Computed values

Task: estimate the rev-vdW-DF2 result for the band of the Mo-Cl stretch of Cl bonded to Mo (mixed with the skeletal bend at Mo bonded to Cl, two O and Si; one mode per cell) at the reacting site after the step Si-H* + MoO2Cl2 → Si-MoO2Cl* + HCl on Si0.5Ge0.5(100)-(2×1), with one H on each dimer atom (1.2 nm² cell) (remark: not checked against measurements; one random arrangement of the alloy; the product may have lower forms).
Answer: I_IR per cell (E ⊥ surface) 7.6 km/mol

Q: What does DFT (r2SCAN) give for heavily germanium-doped SnO2 (P42/mnm) with 3.12% tin-site substitution (8.6×10²⁰ cm⁻³) (periodic array of neutral dopants, at the undoped r2SCAN lattice, site symmetry mmm) (remark: not checked against measurements)?
A: The mean radius R_1 of the first coordination shell of Ge is 1.942 Å, the length of the shortest bond to germanium is 1.936 Å, the longest bond length around Ge is 1.954 Å, the displacement Δr of Ge relative to the host lattice site is 0.00 Å and the mean bond distance between the atom to be replaced and its first neighbours in the perfect host crystal is 2.064 Å.